{"compound": "Cu₂InAlS₂Te₂", "space_group": "P1", "method": "r2SCAN meta-GGA", "harmonic mean of the directional hole effective masses [mₑ]": 0.376}
{"compound": "Mg₂Y₃Al", "space_group": "P3̄m1", "method": "DFT-LDA", "density of states within about 0.4 eV of the Fermi energy [states/eV per atom]": 0.893}
{"compound": "RbHTe", "space_group": "P21/m", "method": "HSE06 hybrid DFT", "density ρ [g/cm3]": 3.308, "avg. NN distance rNN [Å]": 2.205, "lattice parameter along the a axis [Å]": 5.033, "b [Å]": 5.733, "unit cell dimension c [Å]": 7.629, "conventional unit cell angle β [deg]": 102.5}
{"compound": "CdHfPd₂", "space_group": "Fm3̄m", "method": "optB86b-vdW", "remark": "doubtful: it includes the strain energy of another functional's geometry", "E_f [eV atom⁻¹]": -0.60}
{"compound": "RbKAuP", "space_group": "Ama2", "method": "r2SCAN meta-GGA", "remark": "doubtful: two programs disagree under PBEsol", "harmonic mean of the directional hole effective masses [mₑ]": 1.721}
{"compound": "CrHfTaC₃", "space_group": "Imm2", "method": "r2SCAN meta-GGA", "net magnetization [μB/atom]": 0.40}
{"compound": "EuLiTeF", "space_group": "P4/nmm", "method": "PBEsol+U", "maximum atom-resolved spin moment [μB]": 6.745}
{"compound": "Ti₃V₃MoFe", "space_group": "R3", "system": "superlattice period 1 + 1", "method": "r2SCAN meta-GGA", "E_f [eV atom⁻¹]": 0.09}
{"compound": "ordered Ta₂.₅Nb₂.₅Ru", "space_group": "P2/m", "system": "superlattice period 1 + 1", "method": "SCAN", "calculated bandgap [eV]": 0.00}
{"compound": "Ta₃Nb₃GaPt", "space_group": "R3", "system": "superlattice period 1 + 1", "method": "MS2", "calculated bandgap [eV]": 0.00}
{"compound": "B2 CoFe", "space_group": "Pm3̄m", "method": "GGA-PBEsol", "net magnetization [μB/atom]": 2.24, "observed": "saturation moment per atom = 2.4 μB (nearly complete atomic order)"}
{"compound": "MnCoPtGa", "space_group": "F4̄3m", "method": "PBEsol+DMFT", "long-time d-shell moment in the paramagnet (maximum over sites) [μB]": 3.666, "maximum equal-time d-shell moment [μB]": 3.803}
{"compound": "BaSr2TeS2", "space_group": "Cc", "method": "MACE-MPA-0+D3(BJ) (machine-learned potential)", "volume [Å3/atom]": 32.1}
{"compound": "CaMnSbH", "space_group": "P4/nmm", "method": "GGA-PBEsol", "remark": "not the ground state", "net magnetization [μB/atom]": 0.49}
{"compound": "BaSrFeRuO₆", "space_group": "F4̄3m", "system": "superlattice period 1 + 1", "method": "HSE06 hybrid DFT", "remark": "not the ground state", "volume [Å3/atom]": 12.4}
{"compound": "Sc₂Ni₈ZnAu", "space_group": "P4̄m2", "system": "superlattice period 2 + 2", "method": "GGA-PBEsol", "E_f [eV atom⁻¹]": -0.43}